DFT results

When In0.375Al0.625N/Al0.125Ga0.875N on In0.375Al0.625N(0001) is calculated with HSE06 with spin–orbit coupling, the calculated band gap of the first layer is 2.85 eV and the calculated band gap of the second layer is 3.05 eV. We ran HSE06 with spin–orbit coupling on the junction between GaN and InxAl1−xN (x = 0.375) (substrate: GaN(10−10)) and found that its calculated band gap of the first layer is 3.22 eV and its calculated band gap of the second layer is 2.91 eV. We ran HSE06 with spin–orbit coupling on the junction between In0.25Al0.125Ga0.625N and GaN (substrate: In0.25Al0.125Ga0.625N(0001)) and found that its calculated band gap of the first layer is 2.44 eV. When the junction between Si and Si1−xSnx (x = 0.09375) (substrate: Ge(001)) is calculated with HSE06 with spin–orbit coupling, the calculated band gap of the first layer is 0.469 eV. When the junction between GaN and InxGa1−xN (x = 0.1875) (substrate: GaN(0001)) is calculated with HSE06 with spin–orbit coupling, the calculated band gap of the first layer is 3.22 eV. We ran HSE06 with spin–orbit coupling on the junction between Si and Si1−xSnx (x = 0.09375) (substrate: Si0.25Ge0.75(001)) and found that its calculated band gap of the first layer is 0.627 eV. We ran HSE06 with spin–orbit coupling on the junction between AlxGa1−xN (x = 0.1875) and InxAl1−xN (x = 0.375) (substrate: GaN(10−10)) and found that its calculated band gap of the first layer is 3.50 eV and its calculated band gap of the second layer is 2.91 eV.